First-principles data

Within optPBE-vdW, Mg₄Ca₃Ge₄ [C2/m, monoclinic] is found to have a density of states within about 0.4 eV of the Fermi level of 0.164 states/eV per atom.
Within r²SCAN, Ga₂InBaGe [C2, monoclinic] is found to have a density of states within about 0.4 eV of the Fermi level of 0.311 states/eV per atom.
ZnGaSc₆ [Amm2, orthorhombic] was studied in r²SCAN, where its density of states within about 0.4 eV of the Fermi level equals 1.292 states/eV per atom.
Within HISS, Ag_Ti (8-fold site) in Ti₅Si₃ [P6₃/mcm, hexagonal] (1/30 substitution) is found to have a density of states within about 0.4 eV of the Fermi level of 0.400 states/eV per atom.
V2RhGa [I4/mmm] was studied in TASK, where its density of states within about 0.4 eV of the Fermi level equals 0.603 states/eV per atom.
Within GGA-PBEsol, Zrᵢ⁰ in Zr₃Ge [P1, triclinic] (supercell size: 32 atoms) is found to have a density of states within about 0.4 eV of the Fermi level of 0.923 states/eV per atom.
Sr_La (site 1 of 2) in IrLa₂Ca [R3m, rhombohedral] (1/14 substitution) was studied in HSE, where its density of states within about 0.4 eV of the Fermi level equals 0.759 states/eV per atom.
A neutral Se-on-S antisite (site 2 of 6) in Mo3VS6Se2 [Pm] (24-atom cell) was studied in OFR2, where its density of states within about 0.4 eV of the Fermi level equals 0.331 states/eV per atom.
Within GGA-PBEsol, Al₂Mg₆Sr [P4/mmm, tetragonal] is found to have a density of states within about 0.4 eV of the Fermi level of 0.418 states/eV per atom, a shear modulus (Hill average) of 21.43 GPa, a Young's modulus (Hill average) of 54.49 GPa, an elastic constant C11 of 65.43 GPa, an elastic constant C12 of 19.72 GPa and an elastic constant C13 of 34.40 GPa.
Cu₃Au [I4/mmm, tetragonal] was studied in WC, where its density of states within about 0.4 eV of the Fermi level equals 0.300 states/eV per atom.
Within GGA-PBEsol, Bi₂GaZr₃Hf₃ [P6̄2m, hexagonal] is found to have a density of states within about 0.4 eV of the Fermi level of 0.427 states/eV per atom, a shear modulus (Hill average) of 57.67 GPa, a Young's modulus (Hill average) of 148.4 GPa, an elastic constant C11 of 199.4 GPa, an elastic constant C12 of 86.01 GPa and an elastic constant C13 of 82.31 GPa.
Within DFT-LDA, Cu3SbS4 [Pmn21] is found to have a density of states within about 0.4 eV of the Fermi level of 0.296 states/eV per atom.
In₂Cu₉Ti [C2/m, monoclinic] was studied in r²SCAN, where its density of states within about 0.4 eV of the Fermi level equals 0.505 states/eV per atom.
Within SG4, V_W⁰ (next to 8 W) in W₅Ta₂Ti [I4/mmm, tetragonal] (supercell size: 32 atoms) is found to have a density of states within about 0.4 eV of the Fermi level of 0.896 states/eV per atom.
MgCuIn4 [I4/mcm] was studied in HSE, where its density of states within about 0.4 eV of the Fermi level equals 0.250 states/eV per atom.
Within GGA-PBEsol, Ni₂CuGeO₆ [R3, rhombohedral] (remark: doubtful) is found to have a density of states within about 0.4 eV of the Fermi level of 0.496 states/eV per atom, a spin polarisation near the Fermi level of 38.68 % and a largest spin moment on one atom of 1.067 μB.
Within HSE03, Ga₃PdSc₄ [P4/mmm, tetragonal] is found to have a density of states within about 0.4 eV of the Fermi level of 0.412 states/eV per atom.
In_Ag in Ag₂Pd₉Mo [P4/mmm, tetragonal] (1/4 substitution) was studied in r²SCAN, where its density of states within about 0.4 eV of the Fermi level equals 0.846 states/eV per atom.
Ti3MoC3N [R3m] was studied in GGA-PBEsol, where its density of states within about 0.4 eV of the Fermi level equals 0.358 states/eV per atom.
Within HSE, Ge_Ga in GaCu₂La₂ [P4/mbm, tetragonal] (1/6 substitution) is found to have a density of states within about 0.4 eV of the Fermi level of 0.545 states/eV per atom.
Pt_Al in CsCl-type AlPd (6.25% Pt substitution) was studied in HSE, where its density of states within about 0.4 eV of the Fermi level equals 0.221 states/eV per atom.
VTa₂ [P4/mmm, tetragonal] was studied in HSE, where its density of states within about 0.4 eV of the Fermi level equals 1.146 states/eV per atom.
B1 CdO was studied in WC, where its density of states within about 0.4 eV of the Fermi level equals 0.312 states/eV per atom.
Within HSE, Sc₃Ca₂Li₃ [Amm2, orthorhombic] is found to have a density of states within about 0.4 eV of the Fermi level of 0.958 states/eV per atom and a highest zone-centre vibration of the computed cell of 317.9 cm⁻¹.
A neutral Sc vacancy in Sc2RhGa8 [P4/mmm] (33-atom cell) was studied in r²SCAN, where its density of states within about 0.4 eV of the Fermi level equals 0.329 states/eV per atom.
Eu_Sr in BiSr₄P₂ [I4̄2d, tetragonal] (1/16 substitution) was studied in r²SCAN, where its density of states within about 0.4 eV of the Fermi level equals 0.793 states/eV per atom, its spin polarisation near the Fermi level equals 18.08 %, its net spin moment of the cell equals 5.753 μB and its largest spin moment on one atom equals 6.655 μB.
MgSr₂Ba [P4mm, tetragonal] was studied in r²SCAN, where its density of states within about 0.4 eV of the Fermi level equals 1.130 states/eV per atom.
A neutral Y vacancy in MgYZn4 [P6/mmm] (36-atom cell) was studied in DFT-LDA, where its density of states within about 0.4 eV of the Fermi level equals 0.468 states/eV per atom.
TaZr₃Mg₅ [Imm2, orthorhombic] was studied in AM05, where its density of states within about 0.4 eV of the Fermi level equals 0.717 states/eV per atom.
Within r²SCAN, Al_Zr⁰ in AlTi₃Zr₂ [P6̄2c, hexagonal] (supercell size: 36 atoms) is found to have a density of states within about 0.4 eV of the Fermi level of 1.091 states/eV per atom.
IrCuAl2 [Cmme] was studied in optB88-vdW, where its density of states within about 0.4 eV of the Fermi level equals 0.085 states/eV per atom.
Within r²SCAN, LaCuO3 [R-3c] is found to have a density of states within about 0.4 eV of the Fermi level of 0.241 states/eV per atom.